RPBE run on regular arsenic-arsenic bond near the interface of Al2O3 with the arsenic-terminated (001) face of In0.5Ga0.5As, 1.2 Å into the In0.5Ga0.5As from interface 1, the upper As-terminated (001) face of In0.5Ga0.5As against Al2O3, total charge 0, reaction: among the atoms of As-As + H2O, a step that breaks As-Al and O-H and forms As-H (remark: one path at one site in one model; a more direct path may be much lower; not checked against measurements) finished: energy of the transition state relative to the neutral site alone and H2O in the gas = 1.02 eV
HSE06 run on ordinary Si-O bond in the near-interface region of a-SiO2 on a-InGaZnO4, model 2, 0.8 Å into the amorphous SiO2 from interface 2, total charge 0, reaction: Si-O + H2O → Si-OH + H-O (remark: one path at one site in one model; an end point may not be fully relaxed; more than one step, with one saddle converged; not checked against measurements) finished: energy of the transition state relative to the neutral site alone and H2O in the gas = 1.16 eV
HISS run on regular Al-O bond near the interface of Al2O3 on Al0.25Ga0.75N(0001), 1.6 Å into the amorphous Al2O3 from interface 1, the Ga face, (0001), of Al0.25Ga0.75N against Al2O3, total charge 0, reaction: among the atoms of Al-O + H2O, a step that breaks Ga-O, O-Al, O-Al, Al-O and O-H and forms Ga-O, Al-O, O-H, O-Al, Al-O, Al-O and Al-O (remark: one path at one site in one model; a more direct path may be much lower; not checked against measurements) finished: energy of the transition state relative to the neutral site alone and H2O in the gas = 2.08 eV
r2SCAN+rVV10 run on regular Si-O bond near the interface of orthorhombic Hf0.5Zr0.5O2(100) on amorphous SiO2, 0.6 Å into the amorphous SiO2 from interface 1, total charge 0, reaction: among the atoms of Si-O + H2O, a step that breaks Hf-O, Hf-O and O-H and forms Hf-O and O-H (remark: one path at one site in one model; a more direct path may be much lower; not checked against measurements) finished: energy of the transition state relative to the neutral site alone and H2O in the gas = 0.57 eV